Computed values

According to DFT-LDA, a two-dimensional crystal of B1 N1 (space group #187) (3-layer stack) has an E_vac − E_CBM of 1.78 eV. Measurements on B1 N1 (cubic, F-43m) find an electron affinity of -0.3 eV.
At the PBE+rVV10L level, the point defect N_C (next to 4 Si) in C2 Si2 Sn1 Ta1 (space group #44) (25% N doping) shows a density of states within about 0.4 eV of the Fermi energy of 0.204 states/eV per atom.
At the DFT (PBE) level, BaSeS (space group Cc) shows a lattice parameter a of 9.545 Å, a unit-cell edge length b of 4.943 Å, a cell length c of 9.312 Å, a calculated density of 4.239 g/cm³, a mean nearest-neighbour distance of 2.607 Å and a conventional-cell β of 117.6 degrees.
According to DFT (PBE), Co2 Cu1 Fe1 Mn2 Ni2 (space group #99) has a volume per atom of 11.7 Å^3/atom.
According to PET-OMat-S (machine-learned potential), Ru2 Y5(001) (space group #15) (10.7 Å thick) has a surface energy σ of 1.16 J/m^2.
At the PBE+D3(BJ) level, SbSBr (space group Pnma) shows a ΔEf of -0.63 eV per atom.
At the MACE-MPA-0 (machine-learned potential) level, Nb3CN2 (space group P-6m2) (remark: without LO-TO splitting) shows a highest-frequency Γ mode without LO–TO splitting of 512 cm⁻¹.
According to DFT (PBEsol), Al4 Co1 Ni1 Pt2 (space group #38) (at a (001) biaxial strain of +1.5%, indices referred to the ordered structure's axes) has a density of states within about 0.4 eV of the Fermi energy of 0.487 states/eV per atom.
According to r²SCAN+SOC, the point defect Pt_Ir in Ir1 La1 Si3 (space group #107) (1/5 substitution) has a density of states within about 0.4 eV of the Fermi energy of 0.293 states/eV per atom.
At the DFT (PBEsol) level, ordered Hg0.5Zn0.5S (space group #156) shows a lattice parameter a of 3.948 Å, a cell length c of 6.578 Å, a calculated density of 6.173 g/cm³, a mean nearest-neighbour distance of 2.378 Å and a smallest interatomic separation of 2.311 Å.
At the DFT (PBE) level, a (111)-oriented slab of In1 La3 (ca. 9 Å thick, outermost indium exchanged for aluminum) shows a work function φ of 2.99 eV.
At the DFT (PBE) level, Al1 F1 Hf1 N2(11-20) (space group #187) (10.0 Å thick) shows a surface energy σ of 1.00 J/m^2.
At the HSE06@PBE level, a neutral O vacancy (next to 2 Si and 1 Sn) in SnSi3O8 (space group C2/m) (48-atom cell) shows a calculated maximum bandgap in the neighbourhood of the Fermi energy of 4.583 eV and a calculated energy of the lowest unoccupied state relative to the highest occupied state of 4.583 eV.
At the DFT (PBE) level, Sn5Si3 (space group P-43m) shows a calculated density of 4.693 g/cm³, a mean nearest-neighbour distance of 2.674 Å, a lattice parameter a of 6.213 Å, an avg. distance from Si to its 4 NNs of 2.656 Å and an avg. distance from Sn to its 4 NNs of 2.713 Å.
According to DFT (PBEsol), Cd4TeSe2S (space group P-42m) has a ΔEf of -0.51 eV per atom.
According to revPBE, In1 O4 Ta1 (space group #63) has a ΔEf of -2.20 eV per atom.
At the SevenNet-0 (machine-learned potential) level, Cu3 Zn2 Zr1 (space group #164) shows a G_Hill of 29.36 GPa, an aggregate Young's modulus Y (VRH) of 81.52 GPa and a maximum zone-centre vibrational frequency of the computational cell of 223.2 cm⁻¹.
According to DFT (PBE), N substituting for O (next to 1 Ir) in Ba2IrO4 (space group I4/mmm) (1 in 20) has a density of states within about 0.4 eV of the Fermi energy of 0.462 states/eV per atom.
At the DFT (PBE) level, In1 Ni2 Sb1(100) (space group #31) (7.6 Å thick) shows a density of states within about 0.2 eV of the Fermi energy of 0.543 states/eV per atom.
At the DFT (PBEsol) level, As1 Fe6 Ni2 P3 (space group #6) shows a density of states within about 0.4 eV of the Fermi energy of 0.722 states/eV per atom, a spin polarization around the Fermi energy of -45.41 %, a largest atomic spin magnetic moment of 1.645 μ_B and an enthalpy of mixing ΔH_mix from the Pmn21 end members Fe3NiP2 and Fe3NiAs2 of 4.118 meV per atom.
At the DFT (PBEsol) level, K4SeTe (space group R-3m) shows an incompressibility of 16 GPa.
At the r2SCAN meta-GGA level, B2 C1 Ni2 Y1(100) (space group #139) (3.5 Å thick) shows a density of states within about 0.2 eV of the Fermi energy of 0.500 states/eV per atom.
According to rev-vdW-DF2, a sheet of SnGeSeTe (space group Pmc21) (3 layers) (remark: doubtful) has an E_vac − E_CBM of 3.74 eV.
At the DFT (PBEsol) level, C1 Ta1 W1 (space group #156) shows a lattice parameter a of 3.073 Å, a cell length c of 4.739 Å, a calculated density of 16.14 g/cm³, a mean nearest-neighbour distance of 2.133 Å and a smallest interatomic separation of 2.118 Å.